Computed values

[r²SCAN+rVV10] SrAuScTe3 (Cmcm, no. 63): EFG tensor eigenvalue Vzz for Sr = -1.30 ×10²¹ V/m², asymmetry parameter η of the Sr EFG tensor = 0.87, size of the Sr NMR quadrupolar coupling CQ = 9.62 MHz, position of the highest-frequency peak in the strontium NQR spectrum = 1.50 MHz, EFG tensor eigenvalue Vzz for Sc = 1.77 ×10²¹ V/m², asymmetry parameter η of the Sc EFG tensor = 0.64
[DFT-r2SCAN] Na2BiPaO6 (R3, no. 146): energy above the convex hull = 27 meV atom⁻¹, E_coh per atom = 5.07 eV atom⁻¹, density = 6.89 g/cm3, energy of formation including the spin-orbit interaction = -2.254 eV atom⁻¹